crystal; symmetry; functional; result
Mo6HfTl8O24; C2/m, monoclinic; r2SCAN; "hole effective mass at 3° from the normal to the bc plane 2.3 m_e; effective mass of holes at 3° to the c-axis 7.6 m_e; mh* along b 8.9 m_e"
NaAgP2O6; C2/c; r2SCAN; "effective mass of holes at an angle of 24° to [101] 4.5 m_e; mh* along b 6.5 m_e; effective mass of holes at an angle of 18° to [10−1] 6.9 m_e"
BaCuCO3F2; Pbcm, orthorhombic; r2SCAN; "hole effective mass along [100] 1.1 m_e; mh* along b 5.0 m_e"
MgNa2KH5; Immm, orthorhombic; r2SCAN; "mh* along b 0.75 m_e; mh* along c 1.1 m_e; hole effective mass along [100] 2.4 m_e"
Ag2CsF6; R-3, rhombohedral; r2SCAN; "effective hole mass parallel to the ab plane 8.9 m_e; mh* along c 1.6 m_e"
yttrium sesquioxide; P2_1/m, monoclinic; r2SCAN; "hole band mass in a direction inclined at 3° to [100] 3.0 m_e; mh* along b 3.9 m_e; effective mass of holes at 3° to the ab-plane normal 46 m_e"
Ca4AsTe2Br; P2/m, monoclinic; r²SCAN+rVV10; "mh* along b 0.37 m_e; effective mass of holes at an angle of 4° to [101] 0.57 m_e; effective mass of holes at an angle of 4° to [10−1] 1.3 m_e"
Sr6S5; C2/m, monoclinic; r²SCAN+rVV10; "effective mass of holes at 15° to the ab-plane normal 2.6 m_e; hole band mass in a direction inclined at 15° to [100] 5.0 m_e; mh* along b 5.7 m_e"